DFT results

compound  space group  system  theory  result
SbAlF6  R-3, no. 148  -  WC  V/N 13.2 Å^3/atom
Ti3N4 (trititanium tetranitride)  C2/m, no. 12  -  MGGAC  directional harmonic mean hole mass ⟨1/m_h*⟩⁻¹ 0.570 m_e
ThLiNSe  R-3m, no. 166  sheared by +4.5% between the [11-20] and [1-100] axes  PBE0-1/3  theoretical minimum direct energy gap 4.147 eV; E_strained − E_unstrained 5.568 meV per atom; shear stress τ 2.097 GPa
SnInNb4Hf4  Cmmm, no. 65  -  PET-OMat-S (machine-learned potential)  V/N 20.5 Å^3/atom
Al3NAs2  I-4m2, no. 119  at 16 gigapascals  PET-OMat-S+D3(BJ) (machine-learned potential)  V/N 15.4 Å^3/atom
Zn2SnGeAs4  I-4  -  HSE06  theoretical band gap E_g 0.82 eV
InAlWO6  P-31c  +2% biaxial strain in the (0001) plane  LDA  theoretical band gap E_g 2.30 eV
CuNiSr2  R3m, no. 160  with the lattice vectors of Sr2AuCu  PBEsol  average DOS within approximately ±0.2 eV of the Fermi level 0.741 states/eV per atom; direction-averaged ω_p 3.556 eV; basal-plane Drude plasma energy ħω_p 3.632 eV; product of resistivity and electron mean free path, averaged over directions 18.35 10⁻¹⁶ Ω m²; basal-plane resistivity scaling figure of merit (ρ_0λ) 16.83 10⁻¹⁶ Ω m²